- a 4-atom Rh cluster on α-cristobalite SiO2(101) with 2.4 OSiMe3 and 2.4 OH per nm²: r2SCAN+rVV10 (remark: this method missed its lab check; reactions weren't searched for, so a lower one may exist) energy of a form that breaks surface bonds, relative to the lowest intact form -1.43 eV